DFT results

According to LAK on r2SCAN geometries, a Ga atom (bonded to 4 O; 3.71 Å from the defect) at interstitial H (charge +1; as a hydroxyl; nearest metals Ga at 2.4 Å, Ga at 2.4 Å, Ga at 2.8 Å, Zn at 2.9 Å and Ga at 3.0 Å) in amorphous Ga-Zn oxide (Ga:Zn = 5:1) (remark: such values missed their lab check; a learned potential made the glass) has a ⁷¹Ga C_Q of 10.1 MHz.
According to HSE06 on r2SCAN geometries, a Ga atom (bonded to 4 O; 3.51 Å from the defect) at interstitial H (charge +1; as a hydroxyl; nearest metals Ga at 2.4 Å, Ga at 2.5 Å, Ga at 3.0 Å, Ga at 3.1 Å and Ga at 3.2 Å) in amorphous Ga₂O₃ (a-Ga₂O₃) (remark: such values missed their lab check; a learned potential made the glass) has a ⁷¹Ga C_Q of 36.8 MHz.